First-principles data

| Crystal | Symmetry | Method | Result |
|---|---|---|---|
| monoclinic SrP2 | P21/m | r2SCAN | field gradient Vzz (Sr) -1.19 ×10²¹ V/m²; field gradient's asymmetry (Sr) 0.37; quadrupole coupling size (Sr) 8.75 MHz; highest NQR line (Sr) 1.44 MHz |
| triclinic Li4RhO4 | P-1 | r2SCAN | field gradient Vzz (Rh) -13.8 ×10²¹ V/m²; field gradient's asymmetry (Rh) 0.13 |
| tetragonal ErCo2Ge2 | I4/mmm | r2SCAN | field gradient Vzz (Co) 2.06 ×10²¹ V/m²; field gradient's asymmetry (Co) 0.97; quadrupole coupling size (Co) 21.0 MHz; highest NQR line (Co) 4.03 MHz; field gradient Vzz (Ge) 7.44 ×10²¹ V/m²; field gradient's asymmetry (Ge) 0.06 |
| tetragonal YFe2P2 | I4/mmm | r2SCAN | field gradient Vzz (Y) -2.54 ×10²¹ V/m²; field gradient's asymmetry (Y) 0.00; field gradient Vzz (Fe) -0.75 ×10²¹ V/m²; field gradient's asymmetry (Fe) 0.00; field gradient Vzz (P) 5.47 ×10²¹ V/m²; field gradient's asymmetry (P) 0.00 |